Calculated properties

Calculations on a Ga atom (bonded to 5 O; 3.52 Å from the defect) at interstitial H (charge -1; as a hydroxyl; nearest metals Zn at 2.6 Å, Zn at 2.7 Å, In at 2.7 Å, In at 2.9 Å and Zn at 3.4 Å) in amorphous InGaZnO4 with DFT (r2SCAN) (remark: not checked against measurements; a learned potential made the glass; it may ionize in a larger cell; metals trap two of the electrons, and in HSE06 such forms are almost never as stable as charge +1; without the cell's charged background, about 0.2 eV higher per unit of positive charge; with the core hole its sign may differ) yield an initial-state chemical shift of the Ga 1s binding energy from its mean in the defect-free film of -0.38 eV and an initial-state Ga 1s core-level binding energy shift relative to the same atom in the defect-free structure of 0.16 eV.